DFT results

Crystal & Symmetry & System & Functional & Strain energy [meV/atom] & avg. in-plane stress (+ = tension) [GPa] \\
\hline
Cs2AgAs & Cmcm & +3% biaxial strain in the (001) plane & DFT (PBEsol) & 6.056 & 0.866 \\